Simulation summary

rhombohedral yttrium oxide chloride
functional: r2SCAN+rVV10
ρ_calc: 4.05 g/cm3
energy above the convex hull of competing phases: -107 meV/atom
energy of cohesion: 6.34 eV per atom

orthorhombic Sb₂Sr₂Zn (#72)
functional: DFT-PBE
ρ_calc: 4.96 g/cm3
energy above the convex hull of competing phases: -51 meV/atom
energy of cohesion: 2.79 eV per atom
electronic DOS g(EF): 0.031 per eV per atom

Mg2B6O11 (C2)
functional: r2SCAN0
calculated smallest direct gap: 9.87 eV
ρ_calc: 3.29 g/cm3
energy above the convex hull of competing phases: 40 meV/atom

orthorhombic CsGeMnTe₄ (#23)
functional: DFT-PBE
cell volume per atom: 44.5 Å³ per atom

trigonal CF₂Y₂ (#164)
functional: hybrid DFT (HSE06)
calculated smallest direct gap: 2.15 eV

monoclinic Ba(OH)₂·H₂O (#6)
functional: r2SCAN+rVV10, quasi-harmonic to first order
mean linear thermal expansion coefficient at room temperature from r2SCAN: 27.5 ppm/K
mode-averaged Grüneisen parameter at room temperature calculated with the r²SCAN functional: 1.48

monoclinic F₆LiMn₂ (#14)
functional: DFT-PBE
maximum local magnetic moment: 3.71 Bohr magnetons
saturation magnetic polarisation Js: 0.97 T
magnitude of the spin polarisation of the Fermi-level density of states: 100 %
ferromagnetic stabilization energy relative to the lowest competing magnetic order: 2 meV per magnetic atom

monoclinic PS₄V (#12)
functional: r2SCAN linear response
Weiss constant θ from linear-response Jij: -91 K

Tl4Cu3F12 (Immm)
functional: DFT (r2SCAN)
maximum local magnetic moment: 1.11 Bohr magnetons
saturation magnetic polarisation Js: 0.04 T
ferromagnetic stabilization energy relative to the lowest competing magnetic order: -117 meV per magnetic atom

cubic IrReV₂ (#225), NM calculation
functional: DFT (r2SCAN)
ΔHf: -0.38 eV per atom

trigonal As₂EuMg₂ (#164)
functional: DFT (r2SCAN)
remark: the magnetic order is undecided
maximum local magnetic moment: 6.86 Bohr magnetons
saturation magnetic polarisation Js: 0.67 T
magnitude of the spin polarisation of the Fermi-level density of states: 100 %
ferromagnetic stabilization energy relative to the lowest competing magnetic order: 0.0 meV per magnetic atom

antifluorite disodium selenide
functional: hybrid DFT (HSE06)
calculated smallest direct gap: 2.98 eV
ρ_calc: 2.65 g/cm3
energy above the convex hull of competing phases: -243 meV/atom
measured: density = 2.625 g/cm³ (C1)

triclinic ClN₉O₃₁Zn₅ (#1)
functional: r2SCAN+rVV10
shear modulus G: 9 GPa
elastic modulus (E): 21 GPa

rhombohedral Ac₃Fr₂Po₄Sb (#166)
functional: r2SCAN+rVV10
net spin moment: 0.00 μ_B/atom

monoclinic BaF₂ (barium difluoride) (#11)
functional: DFT-PBE
ΔHf: -3.81 eV per atom
measured: BaF2 (Fm-3m): formation enthalpy = -287.9 kcal/mol, or -4.162 eV/atom (298 K)

BeCl2 (P-43n)
functional: r2SCAN0
calculated bandgap energy: 9.14 eV